{"compound": "PdCuO2", "space_group": "Pmmm, orthorhombic", "method": "r2SCAN+U", "net spin moment [μB per atom]": 0.00}